With r²SCAN+rVV10, we obtain for C5H5Cl2Ru [#15] an average Bader volume per Ru atom of 14.6 Å3, an average Bader volume per C atom of 10.2 Å3, an average Bader volume per H atom of 5.8 Å3 and an average Bader volume per Cl atom of 29.7 Å3.
With r2SCAN, we obtain for LaHfRh2 [P4/mmm] a number of electrons in occupied 4d states per Rh atom of 8.3 and an EF-referenced center of mass of the occupied Rh 4d partial DOS of -2.76 eV.
With r2SCAN, we obtain for LaRh3Ge2 [#191] a real part of the dielectric constant at a wavelength of 633 nm of 0.20 and an imaginary dielectric function ε2(633 nm) of 22.
With r2SCAN, we obtain for PbCu2(SeO3)2Br2 [#63] a ρ_calc of 5.35 g cm⁻³.
With r2SCAN, we obtain for Ti3NbSn2 [#164] an average Bader volume per Ti atom of 12.4 Å3, an average Bader volume per Nb atom of 20.2 Å3 and an average Bader volume per Sn atom of 26.0 Å3.
Calculations on Li5NiF8 [#65] with r²SCAN+U yield an energy above the convex hull of 26 meV per atom and a ρ_calc of 3.04 g cm⁻³.
Calculations on α-Ba2ZrF8 with r²SCAN + SOC yield a valence-band spin splitting of 0.00 meV, a linear spin-splitting coefficient for holes of 0.00 eV Å, a spin splitting of the conduction band of 0.00 meV and a spin-splitting strength α in the conduction band of 0.00 eV Å.
With r2SCAN, we obtain for YRhSi [#14] an unscreened free-carrier plasma energy ħω_p of 2.22 eV, a lowest bare plasma energy over all polarisations of 1.97 eV, an energy of the lowest plasmon mode of 15.79 eV, a solar absorptance at zero transmittance of 49 %, a daylight transmittance of a 10 nm film of 27 % and a spectral width of the indefinite-permittivity range of 0.00 eV.